DFT results

cubic KCdF3 in Pm-3m, on the lattice of RbCdF3 by hybrid DFT (HSE06) -> average nearest-neighbor distance 2.413 Å, average of the 12 shortest interatomic distances from the K site 3.152 Å
Co<sub>3</sub>Ru<sub>7</sub> in C2/m, No. 12, lattice fixed to that of Co<sub>3</sub>Ni<sub>7</sub> by DFT (PBEsol) -> average nearest-neighbor distance 2.426 Å, average of the 12 shortest interatomic distances from the Ru site 2.451 Å
ordered SnZnSe<sub>1.75</sub>Te<sub>0.25</sub> in P3m1, No. 156, lattice fixed to that of Hg<sub>4</sub>Zn<sub>4</sub>Se<sub>7</sub>Te by DFT (r2SCAN) -> average nearest-neighbor distance 2.559 Å, average of the 4 shortest interatomic distances from the Sn site 2.804 Å
rhombohedral perovskite lanthanum cobalt oxide, +1% (0001) biaxial strain, out-of-plane dimension fixed by DFT (r2SCAN) -> average nearest-neighbor distance 2.038 Å, minimum first-shell distance around Co 1.944 Å, d<sub>max</sub> from Co to its first coordination shell 1.944 Å
ordered Ba<sub>1.5</sub>Sr<sub>0.5</sub>GeO<sub>3</sub> in P-3m1, No. 164, lattice fixed to that of Ba<sub>3</sub>SrSn<sub>2</sub>O<sub>6</sub> by hybrid DFT (HSE06) -> average nearest-neighbor distance 2.168 Å, average of the 3 shortest interatomic distances from the Ge site 1.860 Å
MnCu<sub>4</sub>Hg<sub>5</sub> in P4/mmm, No. 123, +2.4% (001) biaxial strain, out-of-plane dimension fixed by DFT (r2SCAN) -> average nearest-neighbor distance 2.822 Å, minimum first-shell distance around Hg 2.804 Å, d<sub>max</sub> from Hg to its first coordination shell 3.728 Å
HfTi2VO8 in C222, +1.6% biaxial strain in the (100) plane, other dimensions held by DFT (r2SCAN) -> average nearest-neighbor distance 1.966 Å, minimum first-shell distance around V 1.938 Å, d<sub>max</sub> from V to its first coordination shell 1.978 Å
Ni<sub>5</sub>GaAs in P4/mmm, No. 123, lattice fixed to that of Ni<sub>5</sub>MgAs by DFT (r2SCAN) -> average nearest-neighbor distance 2.405 Å, average of the 12 shortest interatomic distances from the Ga site 2.544 Å
C<sub>2</sub>H<sub>6</sub>Hg in P2<sub>1</sub>/c, No. 14, shear strain of +1.12% between the [001] and [010] directions by HSE06+D3 -> average nearest-neighbor distance 1.204 Å, minimum first-shell distance around Hg 2.105 Å, d<sub>max</sub> from Hg to its first coordination shell 2.106 Å
Al4GaN4As in I-4m2, +3% uniaxial strain along [001], other dimensions held by DFT (r2SCAN) -> average nearest-neighbor distance 1.988 Å, minimum first-shell distance around As 2.386 Å, d<sub>max</sub> from As to its first coordination shell 2.386 Å
CaInNO in Pca2<sub>1</sub>, No. 29, lattice fixed to that of CaGaNO by hybrid DFT (HSE06) -> average nearest-neighbor distance 2.064 Å, average of the 4 shortest interatomic distances from the In site 2.046 Å
HfZrNiCo in F-43m, No. 216, lattice fixed to that of HfZrRuCo by DFT (r2SCAN) -> average nearest-neighbor distance 2.792 Å, average of the 8 shortest interatomic distances from the Ni site 2.792 Å